According to binary-encounter-Bethe (BEB) theory on Hartree-Fock orbitals with an ωB97M-V threshold, gaseous WO2I2 (name: diiododioxotungsten) (remark: not checked against measurements; Hartree-Fock's electronic state may differ from DFT's) has a maximum total electron ionization cross section σ_max of 15.1 Å² and an electron energy at the peak of the ionisation cross section of 70 eV.
At the r²SCAN with semicore states level, an O atom (bonded to 2 In and 1 Ga at 1.96 to 2.11 Å) in amorphous In-Ga-Zn-O (In:Ga:Zn = 2:1:1) (defect-free quenched configuration #4) (remark: such values missed their lab check; a learned potential made the glass; the sign means little, as η is near 1) shows a ¹⁷O C_Q of -3.49 MHz.
According to HSE06 (relaxed in HSE06), H_i in a-In-Ga-Zn-O (In:Ga:Zn = 10:1:1) (177-atom supercell, sample 1, E_F at the CBM, referenced to ½H2) (remark: a learned potential made the glass; not checked against measurements; includes a lasting rearrangement of the glass) has a formation energy of a hydroxyl with two nearby trapped electrons at the most stable site in charge state -1 of 0.30 eV.
At the HISS level, interstitial O in amorphous In-Zn-O with an In/Zn atomic ratio of 1/3 (site relaxing to a peroxide at q = 0, d(O–Zn) = 1.95 Å and d(O–In) = 2.21 Å on the first O, d(O–Zn) = 1.95, 2.06 Å on the second) (remark: a learned potential made the glass; not checked against measurements, and a related check on crystals missed; one site in one model; includes a lasting rearrangement of the glass) shows a transition level ε(2-/0) measured down from the CBM of 0.80 eV and a transition level ε(2-/0) measured from the VBM of 2.17 eV.
At the r²SCAN+rVV10 level, the reaction Sn* + WF6(g) → [1 W in Sn's place, with 2 F adsorbed]* + SnF4(g) at a top Sn atom (originally bonded to 5 O) on bare (110) surface of rutile SnO2 (1.29 nm² surface cell) (remark: not checked against measurements; sensitive to the slab's thickness) shows a calculated reaction energy of the conversion reaction of 1.17 eV.
According to harmonic transition-state theory on r²SCAN+rVV10//rev-vdW-DF2, the reaction Ti(N(CH3)2)2(Cp)* → Ti(N(CH3)2)2* + (Cp)* on Si-terminated C54-TiSi2(111) (remark: the same calculation in rev-vdW-DF2 missed its lab check on barriers; the surface itself rearranges; the barrier may be too low, as DFT didn't follow the whole path; DFT didn't follow the whole path) has a log10(k_rev/s⁻¹) at 300 °C, per site at unit coverages of 5.1.
At the scalar-relativistic ωB97M-V level, an isolated system of one neutral rubidium atom and one neutral indium atom (lowest state identified, spin-unrestricted SCF) (remark: unlike r2SCAN's) shows a number of unpaired electrons (n_α − n_β) at r = 0.5 Å of 2.
According to r²SCAN + T-matrix and Boltzmann transport, a substitutional iron impurity at the aluminum site in zinc blende AlAs (F-43m) (defect charge -1, spin moment 4 μ_B, concentration 1·10²⁰ cm⁻³, RTA solution at T = 300 K, neglecting scattering by free electrons and holes) (remark: this method missed its lab check on dopants that give free carriers; the defect's scattering is probably a little low; leaves out scattering by the defect's spin or reorientation) has a frequency at which the cumulative κ_L reaches 50% of its total of 1.8 THz and a phonon mean free path (MFP) at which cumulative κ reaches 50% of the total of 300 nm.
According to RPBE, Fe_5 cluster adsorbed on Ru(0001) (most stable cluster geometry obtained, surface reaction not included) (remark: the same calculation in r2SCAN+rVV10 missed its lab check; a larger cell may hold a lower, longer shape; its magnetic state differs between methods) has an E_(N−1) + E_1 − E_N (adsorbed clusters and isolated adatom) of 0.33 eV.
At the LAK on r²SCAN geometries level, the non-dissociated screw dislocation in InAs (indium arsenide) (F-43m) (Burgers vector 1/2⟨110⟩, line along ⟨110⟩, core structure: glide set, reconstructed with a double period, dipole array with cores 21 Å apart) (remark: the same calculation in HSE06 missed its lab check) shows a HOMO position above bulk E_v, bulk bandgap 0.26 eV of 0.08 eV and an energy of the lowest empty state with respect to the top of the bulk valence band, at a bulk energy gap of 0.26 eV of 0.30 eV.
At the HSE06 level, a defect pair of a single vacancy and an oxygen interstitial in diamond cubic Si (charge +1, spin 1/2, about C2v symmetry, nucleus: Si with 3 Si at 2.32 to 2.33 Å, with the most spin, mean of 2 alike) (remark: the isotropic part lacks core polarization) shows a ²⁹Si Fermi contact term of -69.5 MHz and a ²⁹Si dipolar hyperfine coupling T (A∥ = a_iso + 2T) of -35.1 MHz.
At the RPBE ΔSCF on r²SCAN+rVV10 geometries level, a C atom (bonded to H, 2 C and Ru, and to W of the surface) of intact adsorbed RuCp2 on bare W(110) slab (0.88 nm⁻² coverage) (remark: not checked against measurements; partly dissociated, with a bond stretched by over 18%) shows a C 1s XPS chemical shift vs. C bonded to H, 2 C and Ru in RuCp2 vapor with the work function of the adsorbate-free surface added of -0.72 eV.